Q: What does DFT (r2SCAN) give for Ta5MoN6 [P-6]?
A: The average DOS within approximately ±0.4 eV of the Fermi level is 0.283 states/eV per atom.

Q: What does HISS give for the neutral point defect V_La (next to 4 Pd and 8 Si) in lanthanum palladium silicide (La2PdSi3) [Fmmm, no. 69] (24-atom cell)?
A: The average DOS within approximately ±0.4 eV of the Fermi level is 0.276 states/eV per atom.

Q: What does DFT (PBEsol) give for intermetallic Co4Ni5(1 0 0) surface [I4/mmm, no. 139] (14.7 Å film)?
A: The average DOS within approximately ±0.2 eV of the Fermi level is 1.146 states/eV per atom, the spin polarization near the Fermi level is -70.14 % and the max. atomic spin moment ms is 1.927 μB.

Q: What does rVV10 give for a neutral Hf vacancy in HfZrAl4 [F-43m] (24-atom cell)?
A: The average DOS within approximately ±0.4 eV of the Fermi level is 0.427 states/eV per atom.